DFT results

Formula, Symmetry, System, Theory, Remark, Result
GaN, -, "P_N–S_N, charge state +1", r²SCAN, such values missed their lab check, "N 1s binding energy shift relative to defect-free bulk in the initial-state approximation (single atom 2.9 Å from the defect centre) 0.47 eV; initial-state ΔEB(N 1s), defective minus perfect crystal, for a single atom 3.6 Å from the defect centre (lower signed value of 2 site types there) 0.29 eV; initial-state N 1s core-level binding energy shift relative to the pristine crystal, averaged over 2 atoms at 3.6 Å from the defect center (higher value of 2 inequivalent site types at that distance) 0.48 eV; initial-state ΔEB(N 1s), defective minus perfect crystal, for a single atom 4.3 Å from the defect centre (lower signed value of 2 site types there) 0.26 eV; initial-state N 1s core-level binding energy shift relative to the pristine crystal, averaged over 3 atoms at 4.3 Å from the defect center (higher value of 2 inequivalent site types at that distance) 0.45 eV; N 1s binding energy shift relative to defect-free bulk in the initial-state approximation (single atom 4.9 Å from the defect centre) 0.41 eV"
hexagonal BN, -, "Be_B–V_N, using measured cell parameters, net charge +2", r²SCAN, such values missed their lab check, "N 1s binding energy shift relative to defect-free bulk in the initial-state approximation (single atom 1.8 Å from the defect centre) 1.73 eV; N 1s binding energy shift relative to defect-free bulk in the initial-state approximation (single atom 2.2 Å from the defect centre) 0.29 eV; N 1s binding energy shift relative to defect-free bulk in the initial-state approximation (single atom 2.3 Å from the defect centre) 2.13 eV; N 1s binding energy shift relative to defect-free bulk in the initial-state approximation (single atom 2.7 Å from the defect centre) 3.55 eV; initial-state ΔEB(N 1s), defective minus perfect crystal, for a single atom 3.0 Å from the defect centre (lower signed value of 2 site types there) 0.31 eV; N 1s BE shift vs. defect-free bulk in the initial-state approximation (single atom 3.0 Å from the defect centre, higher-valued of 2 environments at this distance) 3.09 eV"
β-Si3N4, "P6_3/m, hexagonal", "P_Si–Ti_Si, charge state +1", r²SCAN, such values missed their lab check, "N 1s binding energy shift relative to defect-free bulk in the initial-state approximation (single atom 3.0 Å from the defect centre) 1.36 eV; initial-state ΔEB(N 1s), defective minus perfect crystal, for a single atom 3.3 Å from the defect centre (lower signed value of 2 site types there) 0.10 eV; N 1s BE shift vs. defect-free bulk in the initial-state approximation (single atom 3.3 Å from the defect centre, higher-valued of 2 environments at this distance) 0.69 eV; mean initial-state Si 2p binding energy shift of 2 atoms at 3.3 Å from the defect centre, relative to the pristine crystal 0.71 eV; Si 2p binding energy shift relative to defect-free bulk in the initial-state approximation (single atom 3.4 Å from the defect centre) 0.40 eV; N 1s binding energy shift relative to defect-free bulk in the initial-state approximation (single atom 3.5 Å from the defect centre) 0.69 eV"
AlN, -, "Mg_Al–Ti_Al, charge state 0", r²SCAN, such values missed their lab check, "N 1s binding energy shift relative to defect-free bulk in the initial-state approximation (single atom 1.2 Å from the defect centre) 0.24 eV; N 1s binding energy shift relative to defect-free bulk in the initial-state approximation (single atom 2.0 Å from the defect centre) 0.52 eV; mean initial-state N 1s binding energy shift of 2 atoms at 2.6 Å from the defect centre, relative to the pristine crystal -0.73 eV; mean initial-state N 1s binding energy shift of 2 atoms at 3.0 Å from the defect centre, relative to the pristine crystal 0.57 eV; N 1s binding energy shift relative to defect-free bulk in the initial-state approximation (single atom 3.4 Å from the defect centre) -0.66 eV; N 1s binding energy shift relative to defect-free bulk in the initial-state approximation (single atom 4.4 Å from the defect centre) 0.31 eV"